L12 Ru₃Nb, iridium-for-niobium substitution, substitution level 1/8
functional: DFT (r2SCAN)
near-Fermi-level density of states (DOS, window half-width ≈ 0.4 eV): 1.004 states/eV per atom

RhNiCu₂ intermetallic [I-4m2, #119], (1 0 0) face, 3.6 Å thick film
functional: hybrid DFT (HSE06)
magnetization M: 0.44 μ_B/atom

NbLaNaKO₅ [P4/nmm, #129], (1 0 0) face, 5.8 Å thick film
functional: r2SCAN+rVV10
theoretical VBM–CBM gap: 3.41 eV

lead cadmium zinc selenide (PbCdZn₂Se₄) [I-4, #82]
functional: MACE-MPA-0+D3(BJ) (machine-learned potential)
formation energy from the elements: -0.52 eV atom⁻¹

MnFe₂Co₃ intermetallic [Cmmm, #65], (0 1 0) face, 12.0 Å thick film
functional: DFT (r2SCAN)
near-Fermi-level density of states (DOS, window half-width ≈ 0.2 eV): 0.585 states/eV per atom
spin polarization ratio near the Fermi energy: -46.24 %
largest on-site spin moment: 4.030 Bohr magnetons

Hf₄ZnGa intermetallic [P4/mcc, #124], cadmium-for-gallium substitution, substitution level 1/4
functional: vdW-DF3-opt1
near-Fermi-level density of states (DOS, window half-width ≈ 0.4 eV): 1.037 states/eV per atom

RhCuSe4 [P2/m], Mn substituting for Cu, 1 in 4
functional: DFT (r2SCAN)
near-Fermi-level density of states (DOS, window half-width ≈ 0.4 eV): 0.265 states/eV per atom
spin polarization ratio near the Fermi energy: 2.01 %
net spin magnetisation per cell: 2.873 Bohr magnetons
largest on-site spin moment: 3.518 Bohr magnetons

Mg₅Cu intermetallic [P-62m, #189], (10-10) face, 18.4 Å thick film
functional: TM
near-Fermi-level density of states (DOS, window half-width ≈ 0.2 eV): 0.390 states/eV per atom

yttrium scandium nitride (YScN₂) [P2/m, #10], carbon-for-nitrogen substitution (site 2 of 4), substitution level 1/12
functional: hybrid DFT (HSE06)
substitution energy E_sub: 4.30 eV

Pt₄S₂Se₃Te₃ [P1, #1], neutral antisite tellurium on the platinum sublattice (next to 2 S and 4 Te), 24-atom supercell, referenced to the pure elements
functional: vdW-DF3-opt2
remark: doubtful: it includes the strain energy of another functional's geometry
E_form: 1.56 eV

LaNbO4 [I41/a]
functional: hybrid DFT (HSE06)
formation energy from the elements: -3.34 eV atom⁻¹

ordered CdSe₀.₂Te₀.₈ [I-4m2, #119]
functional: DFT (r2SCAN)
lattice constant a: 4.586 Å
length of lattice vector c: 32.23 Å